| formula | symmetry | functional | result |
|---|---|---|---|
| InAm2SbO7 | Imma | r²SCAN | minimum Sb–O interatomic distance 1.98 Å; minimum In–O interatomic distance 2.15 Å; minimum Am–O interatomic distance 2.26 Å |
| NaLi2Bi3S6 | C2/m | r²SCAN | minimum Li–S interatomic distance 2.68 Å; minimum Bi–S interatomic distance 2.73 Å; minimum Na–S interatomic distance 2.85 Å |
| CsHg(CO3)2 | C2/c, No. 15 | r²SCAN | minimum C–O interatomic distance 1.26 Å; minimum Hg–O interatomic distance 2.05 Å; minimum Cs–O interatomic distance 3.16 Å |
| terbium rhodium carbide TbRh3C | Pm-3m, No. 221 | r²SCAN | minimum Rh–C interatomic distance 2.08 Å; minimum Tb–Rh interatomic distance 2.94 Å |
| Rb3RuCl7 | P4/mbm | r2SCAN+rVV10 | minimum Ru–Cl interatomic distance 2.32 Å; minimum Rb–Cl interatomic distance 3.29 Å |
| intermetallic Y7Pd3 | P63mc, No. 186 | r²SCAN | minimum Y–Pd interatomic distance 2.85 Å |
| magnesium palladium zinc boride Mg2Pd5ZnB2 | P4/mbm, No. 127 | r²SCAN | minimum Pd–B interatomic distance 2.19 Å; minimum Mg–B interatomic distance 2.62 Å; minimum Pd–Zn interatomic distance 2.62 Å |
| intermetallic YIrIn4Ga | P4/mmm, No. 123 | r²SCAN | minimum Ir–In interatomic distance 2.74 Å; minimum In–Ga interatomic distance 3.17 Å; minimum Y–In interatomic distance 3.17 Å |
| strontium silver bismuth oxide Sr2AgBiO6 | P21/c, No. 14 | r²SCAN | minimum Ag–O interatomic distance 2.00 Å; minimum Bi–O interatomic distance 2.04 Å; minimum Sr–O interatomic distance 2.46 Å |
| cesium lanthanum tin selenide CsLaSnSe3 | P21/m, No. 11 | r2SCAN+rVV10 | minimum Sn–Se interatomic distance 2.63 Å; minimum La–Se interatomic distance 2.96 Å; minimum Cs–Se interatomic distance 3.60 Å |
| gallium chromium telluride GaCr3Te6 | P3m1, No. 156 | r2SCAN+rVV10 | minimum Ga–Te interatomic distance 2.62 Å; minimum Cr–Te interatomic distance 2.68 Å |
| RbK2PuO5 | Immm | r²SCAN | minimum Pu–O interatomic distance 1.93 Å; minimum K–O interatomic distance 2.67 Å; minimum Rb–O interatomic distance 3.13 Å |
| Ba6BiSb2Br3 | C2/m, No. 12 | r2SCAN+rVV10 | minimum Ba–Sb interatomic distance 3.41 Å; minimum Ba–Bi interatomic distance 3.44 Å; minimum Ba–Br interatomic distance 3.50 Å |
| intermetallic TiTaRh2 | P4/mmm, No. 123 | r²SCAN | minimum Ta–Rh interatomic distance 2.74 Å; minimum Ti–Rh interatomic distance 2.74 Å |
| Cs3Bi2PuTe6 | C2/m | r2SCAN+rVV10 | minimum Bi–Te interatomic distance 3.16 Å; minimum Pu–Te interatomic distance 3.17 Å; minimum Cs–Te interatomic distance 3.78 Å |
| Zr3CTe | Cmcm, No. 63 | r²SCAN | minimum Zr–C interatomic distance 2.30 Å; minimum Zr–Te interatomic distance 2.93 Å |